Au<sub>3</sub>NbSeTe<sub>3</sub> (space group R3m); HLE17; hole conductivity effective mass (directional harmonic mean): 0.418 m_e